1. tetragonal rutile SnO2, Fe in an interstitial position, charge +3, 5 unpaired electrons, no free-carrier scattering, 1e20 defects/cm³: PBEsol (partly with r²SCAN force constants) + T-matrix and Boltzmann transport (remark: the same calculation in r2SCAN missed its lab check on dopants that give free carriers; the defect's scattering is probably a little low; leaves out scattering by the defect's spin or reorientation; rough, as an atom is too loosely held to be harmonic) average phonon-defect scattering rate at 1.5 THz 7.5 ns⁻¹, average phonon-defect scattering rate at 2 THz 81 ns⁻¹, average phonon-defect scattering rate at 3 THz 120 ns⁻¹, average phonon-defect scattering rate at 4 THz 130 ns⁻¹, average phonon-defect scattering rate at 6 THz 150 ns⁻¹, average phonon-defect scattering rate at 8 THz 200 ns⁻¹
2. SiC (P63mc), interstitial He at the stacking fault (4,1) on (0001), 4H polytype, Zhdanov numbers counted towards the Si face, charge 0, relative to its lowest site in the bulk: r²SCAN (VASP) (remark: not checked against measurements) site energy at 0.9 Å from the fault center toward the cation face, next to 4 Si 0.575 eV, relative energy of the site coordinated by 4 C, 0.9 Å from the fault centre towards the anion-terminated face 1.098 eV, site energy at 1.6 Å from the fault center toward the cation face, next to 4 C 1.093 eV, relative energy of the site coordinated by 4 Si, 1.6 Å from the fault centre towards the anion-terminated face 0.578 eV, defect site energy at a distance of 3.7 Å from the central plane of the fault in the cation-face direction (coordination: 3 Si, 3 C) -0.009 eV, site energy at 8.5 Å from the fault center toward the cation face, next to 4 Si 0.592 eV
3. free pair of neutral zinc and rhodium atoms, lowest electronic state found, relative to the separate atoms: scalar-relativistic Hartree-Fock (remark: not checked against measurements) E_int at R = 1.3 Å 39.08 eV, E_int at R = 1.4 Å 25.56 eV, E_int at R = 1.5 Å 16.93 eV, E_int at R = 1.6 Å 11.28 eV, E_int at R = 1.8 Å 4.794 eV, E_int at R = 2 Å 2.162 eV
4. wet-etch step in which HCl in water breaks the In-P bond of the InP cluster model InCl2(H2O)-PH2, 3 further explicit waters, etchant at 1 mol/L, its parts already together, a path on which the metal first binds the new group: ωB97M-V/C-PCM//B3LYP-D4 (remark: this method missed its lab check; the change with temperature is unreliable; the metal has fewer neighbors than in many solids, so may react far more easily than its film; the metal may hold too few waters; ωB97M-V's barriers on metals are below measured ones) log10(k_Eyring/s⁻¹) per bond at 80 °C with 1 mol/L pre-associated etchant 6.1
5. gas-phase reaction Ta(OMe)5 + HF → TaF(OMe)4 + MeOH: CCSD(T)//PBE0-D3(BJ) (remark: not checked against measurements; the reactants first form a complex; a lower saddle may have been missed; the barrier from the reactants' complex may be much higher) single-step enthalpy barrier at 298 K from separated reactants -32.8 kJ/mol
6. non-crystalline In–Ga–Zn oxide with [In]:[Ga]:[Zn] = 1:3:2, Zn atom (bonded to 4 O; 3.25 Å from the defect) at an O vacancy holding one H (charge +1; as H on metal; the missing O was bonded to 1 In, 1 Ga and 1 Zn; nearest metals Zn at 1.8 Å, In at 2.2 Å, Ga at 2.7 Å, Zn at 3.3 Å and Zn at 3.7 Å): LAK on r²SCAN geometries (remark: such values missed their lab check; a learned potential made the glass) ⁶⁷Zn NMR quadrupolar coupling parameter C_Q 15.6 MHz
7. IrSn2 (Fm-3m): GGA-PBEsol unit-cell edge length a 6.347 Å [expt.: a = 6.34 Å (fluorite, 298 K)]
8. aqueous cleavage of the In-O bond of In(OH)2(H2O)-OSi(OH)3 (a cluster model of a silicate of In) by acid hydrolysis with H3O⁺, 3 further explicit waters, etchant at 1 mol/L, hydrolysis: ωB97M-V/SMD//B3LYP-D4 (remark: this method missed its lab check; the metal has fewer neighbors than in many solids, so may react far more easily than its film; the metal may hold too few waters; ωB97M-V's barriers on metals are below measured ones; forms with a further bridge, which can be much lower, were left out) Gibbs free energy of activation ΔG‡ at 25 °C for the greatest climb from the reactants or any previously reached minimum 42.2 kJ/mol, log10 of the per-bond transition state theory rate in s⁻¹ at 25 °C in 1 M etchant 5.4
9. amorphous HfO2, reaction Hf-O + H2O → Hf-OH + H-O of one molecule with one Hf-O bond, at one 2.2 Å bond picked as typical, with the attacked Hf bonded to 6 O, and the leaving O to 4 Hf at angles of 99°, 102° and 105° to the bond: r²SCAN+rVV10 (remark: this method missed its lab check on reaction energies; a learned potential made the glass; other bonds change too; the search is unsure in glasses with a metal; the attacked bond doesn't fully break) net reaction energy E_rxn (reference: molecule in vacuum and empty glass matrix, negative values favorable) 1.01 eV
10. diffusion of H along the coincidence interface between Rh(111) and N-terminated TiN(111), matched at 16:13 surface cells, rotated by 13.9°, TiN strained by -0.4% and -0.4%: RPBE (remark: the same calculation in r2SCAN missed its lab check; an idealized interface) relative energy of substitutional H, referenced to the most stable H state there 0.00 eV, relative energy of interstitial H, referenced to the most stable H state there 0.02 eV
11. gaseous IrMe2, name: dimethyliridium: ωB97M-V without VV10//ωB97X-D3(BJ) (remark: not checked against measurements) isotropic static electronic polarizability 11.2 Å³
12. reduced-density amorphous InGaZnO4 (ρ = 5.24 g cm⁻³), Ga atom (bonded to 4 O; 3.71 Å from the defect) at interstitial H (charge -1; as H on metal; nearest metals In at 1.8 Å, In at 1.9 Å, Zn at 2.6 Å, Ga at 2.8 Å and In at 3.4 Å): r²SCAN (remark: not checked against measurements; a learned potential made the glass; usually not the lowest form at this charge; includes a lasting rearrangement of the glass; without the cell's charged background, about 0.2 eV higher per unit of positive charge; with the core hole its sign may differ) initial-state gallium 1s core-electron binding energy minus its mean value in the film without defects 0.01 eV, initial-state ΔBE(Ga 1s) vs. the same atom without the defect 0.00 eV